In₃PSb₂ [P3m1, No. 156], S replacing Sb (SSb) (site 1 of 2), substituted fraction x = 1/8; DFT (r2SCAN); substitution energy: -0.3 eV
Hf₂TiCN₂ [P3m1, No. 156], Si replacing C (SiC), substituted fraction x = 1/4; DFT (r2SCAN); substitution energy: 4.0 eV
Cd₄Mg₂S₃Se₃ [P3̄m1, No. 164], As replacing S (AsS) (next to 6 Mg), substituted fraction x = 1/9; MACE-MPA-0 (machine-learned potential); substitution energy: 2.0 eV
In₂PSb [P3m1, No. 156], Te replacing Sb (TeSb), +0.5% biaxial strain in the (0001) plane, 1/9 doping; DFT (LDA); substitution energy: -0.1 eV
RuCuAl4 [I422], Zn substituting for Cu, 1 in 4; DFT (LDA) (remark: doubtful: it includes the strain energy of another functional's geometry); substitution energy: 0.4 eV
AgInS₂ [Fdd2, No. 43], Zn replacing Ag (ZnAg), -1% biaxial strain in the (110) plane, 1/8 doping; DFT (LDA) (remark: doubtful: it includes the strain energy of another functional's geometry); substitution energy: -0.2 eV
sulvanite Cu3NbSe4 [P-43m], Te substituting for Se, 1 in 16; PET-OMat-S (machine-learned potential); substitution energy: 0.4 eV
Hf2TiN3 [C2/m], C substituting for N (site 2 of 2), 1 in 15; MACE-MPA-0 (machine-learned potential); substitution energy: 1.2 eV